Simulation summary

compound & space group & case & theory & result \\
\hline
orthorhombic Si$_{3}$C$_{4}$ & Pbam, No. 55 & - & r2SCAN+rVV10 & least plasma energy over polarisations 0.03 eV; ratio of the second-greatest to the greatest of the three principal plasma energies 0.51; share of sunlight that a flat surface absorbs 78 %; transmittance of daylight through a film 10 nm thick 88 %; plasmonic quality −ε1/ε2 at 1064 nm 0.00; reflectance at 1064 nm 32 % \\
monoclinic LiPd$_{3}$Ge$_{2}$O$_{6}$ & C2/m, No. 12 & - & r2SCAN & least plasma energy over polarisations 1.12 eV; ratio of the second-greatest to the greatest of the three principal plasma energies 0.97; share of sunlight that a flat surface absorbs 60 %; transmittance of daylight through a film 10 nm thick 65 %; plasmonic quality −ε1/ε2 at 633 nm 0.00; reflectance at 633 nm 32 % \\
cubic Sr$_{3}$LaCo$_{2}$H$_{12}$ & Pn$\bar{3}$m, No. 224 & wavelength: 555, thickness: 200 & r2SCAN & least plasma energy over polarisations 1.23 eV; ratio of the second-greatest to the greatest of the three principal plasma energies 1; reflectance at 555 nm 17 %; plasmonic quality −ε1/ε2 at 555 nm 0.00; lightness L* 48; redness a* 5 \\
trigonal Ga$_{6}$ON$_{5}$ & P3m1, No. 156 & wavelength: 555, thickness: 200 & PBEsol & least plasma energy over polarisations 1.08 eV; ratio of the second-greatest to the greatest of the three principal plasma energies 1; reflectance at 555 nm 16 %; plasmonic quality −ε1/ε2 at 555 nm 0.00; lightness L* 46; redness a* 10 \\
orthorhombic InGa$_{2}$SnO$_{6}$ & Pnnm, No. 58 & - & r2SCAN & least plasma energy over polarisations 0.61 eV; ratio of the second-greatest to the greatest of the three principal plasma energies 0.41; share of sunlight that a flat surface absorbs 70 %; transmittance of daylight through a film 10 nm thick 93 %; plasmonic quality −ε1/ε2 at 633 nm 0.14; reflectance at 633 nm 22 % \\
Be12GeB6 & P1 & - & r2SCAN & least plasma energy over polarisations 4.85 eV; ratio of the second-greatest to the greatest of the three principal plasma energies 0.95; share of sunlight that a flat surface absorbs 44 %; transmittance of daylight through a film 10 nm thick 85 %; plasmonic quality −ε1/ε2 at 633 nm 1.57; reflectance at 633 nm 64 % \\
rhombohedral KSnS$_{2}$ & R$\bar{3}$m, No. 166 & - & r2SCAN & least plasma energy over polarisations 0.75 eV; ratio of the second-greatest to the greatest of the three principal plasma energies 1; share of sunlight that a flat surface absorbs 73 %; transmittance of daylight through a film 200 nm thick 35 %; plasmonic quality −ε1/ε2 at 555 nm 0.00; reflectance at 555 nm 23 % \\
trigonal PtAuTe$_{4}$ & P$\bar{3}$m1, No. 164 & wavelength: 633, thickness: 10 & r2SCAN+D4 & least plasma energy over polarisations 3.39 eV; ratio of the second-greatest to the greatest of the three principal plasma energies 1; reflectance at 633 nm 81 %; plasmonic quality −ε1/ε2 at 633 nm 1.38; lightness L* 91; redness a* -1 \\
Ba4Ir6O19 & I23 & wavelength: 633, thickness: 10 & r2SCAN & least plasma energy over polarisations 0.66 eV; ratio of the second-greatest to the greatest of the three principal plasma energies 0.64; width of the clear window above the lowest plasmon 0.09 eV; reflectance at 633 nm 50 %; plasmonic quality −ε1/ε2 at 633 nm 1.11; lightness L* 42 \\
tetragonal (NH$_{4}$)$_{4}$NbW$_{3}$O$_{12}$ & I$\bar{4}$m2, No. 119 & - & r2SCAN & least plasma energy over polarisations 4.46 eV; ratio of the second-greatest to the greatest of the three principal plasma energies 0.94; share of sunlight that a flat surface absorbs 41 %; transmittance of daylight through a film 10 nm thick 97 %; plasmonic quality −ε1/ε2 at 633 nm 2.02; reflectance at 633 nm 63 % \\
trigonal DyAl$_{2}$C$_{2}$ & P$\bar{3}$m1, No. 164 & - & r2SCAN & least plasma energy over polarisations 1.44 eV; ratio of the second-greatest to the greatest of the three principal plasma energies 1; share of sunlight that a flat surface absorbs 49 %; transmittance of daylight through a film 200 nm thick 0.00 %; plasmonic quality −ε1/ε2 at 555 nm 0.00; reflectance at 555 nm 24 % \\
anti-ThCr2Si2-type La$_{2}$BiO$_{2}$ & - & - & r2SCAN & least plasma energy over polarisations 0.16 eV; ratio of the second-greatest to the greatest of the three principal plasma energies 1; share of sunlight that a flat surface absorbs 52 %; transmittance of daylight through a film 10 nm thick 92 %; plasmonic quality −ε1/ε2 at 633 nm 0.00; reflectance at 633 nm 41 % \\